* (110) tetragonal Cs4TlSbCl12 surface in #141, terminated by half a plane of Cl, with 2 Cl, 2 Cs, TlSbCl4, 2 Cs, 2 Cl and 4 Cl beneath: r2SCAN+rVV10 displacement of surface chlorine atoms away from the middle of the slab -0.03 Å
* (10-10) C14 ZrOs2 surface, Zr2Os-terminated, with 2 Os beneath: r²SCAN displacement of surface zirconium atoms away from the middle of the slab -0.10 Å, displacement of surface osmium atoms away from the middle of the slab -0.04 Å
* (010) orthorhombic LaIrIn4 surface in #63, terminated by half a plane of In, with In beneath: r²SCAN displacement of surface indium atoms away from the middle of the slab -0.24 Å
* SrAg2Si2 in I4/mmm, (001) surface, ending in half a plane of Ag over Si: r²SCAN displacement of surface silver atoms away from the middle of the slab -0.33 Å
* (110) monoclinic Y2VO5 surface in #15, O-terminated, with VO beneath: r2SCAN+U displacement of surface oxygen atoms away from the middle of the slab -0.30 Å
* (100) cubic Tb3Cu3Sb4 surface in #220, terminated by half a plane of Tb2Cu2, with 2 Sb beneath: r²SCAN displacement of surface terbium atoms away from the middle of the slab -0.30 Å, displacement of surface copper atoms away from the middle of the slab -0.36 Å
* (100) cubic La4As3 surface in #220, terminated by half a plane of As, with 2 La beneath: r2SCAN+rVV10 displacement of surface arsenic atoms away from the middle of the slab -0.18 Å
* (001) orthorhombic Sc4GeS2 surface in #63, terminated by half a plane of ScGe, with Sc beneath: r²SCAN displacement of surface scandium atoms away from the middle of the slab -0.04 Å, displacement of surface germanium atoms away from the middle of the slab -0.44 Å